At the ωB97M-V with measured sublimation enthalpies level, Mo(s) formation from Mo(PF3)6(g) and 6 (CH3)2NNH2(g) with 12 HCN(g), 6 PH3(g) and 18 HF(g) as by-products (remark: this method missed its lab check) shows a 298 K reaction enthalpy of 24.50 eV. At the ωB97M-V with measured sublimation enthalpies level, the reaction RuCl4(g) + 4/3 SiH3CH3(g) → Ru(s) + 4/3 SiCl3CH3(g) + 2 H2(g) (remark: this method missed its lab check) shows a 298 K reaction enthalpy of -6.57 eV. At the ωB97M-V with measured sublimation enthalpies level, the reaction Rh(C2H4)2(acac)(g) + 7 HCOOH(g) → Rh(s) + 16 CO(g) + 29/2 H2(g) (acac: acetylacetonate) (remark: this method missed its lab check) shows a 298 K reaction enthalpy of 12.29 eV. According to CCSD(T) with measured sublimation enthalpies, the reaction Ir(C2H4)2(acac)(g) + 3/2 HCHO(g) → Ir(s) + 7/2 C2H4(g) + 7/2 CO(g) + 2 H2(g) (acac: acetylacetonate) has a 298 K reaction enthalpy of 2.13 eV.